[harmonic transition-state theory on rev-vdW-DF2] dissociation of adsorbed NH3 into adsorbed NH2 and H on Ir(111) at an EtCp precoverage of 1.2 nm⁻², 1.61 nm² cell (remark: this method missed its lab check on clean surfaces' barriers): log10 of the forward rate constant in s⁻¹ (200 °C) = 1.9, log10 of the forward rate constant in s⁻¹ (300 °C) = 3.8, log10 of the forward rate constant in s⁻¹ (400 °C) = 5.1, log10 of the backward rate constant in s⁻¹ (300 °C, per site at unit coverages) = 7.0
[HSE06-D3(BJ)//r²SCAN+rVV10 with a ωB97M-V cluster correction] Si(001)-(2×1):H surface, apart from the reacting sites, reaction B2H6(g) → BH3* + BH3(g) (dissociative adsorption; one BH3 stays on the Ga atom) at the two atoms of one dimer (bare Si and bare Ga), 2.36 nm² cell (remark: r2SCAN+rVV10 missed its lab check on barriers; the products lie above the transition state; the saddle covers only part of the step): activation barrier (from the adsorbed state) = 0.54 eV, transition-state energy (relative to the separated reactants) = 0.16 eV, overall barrier (largest rise from any state to a later one, desorption included) = 0.75 eV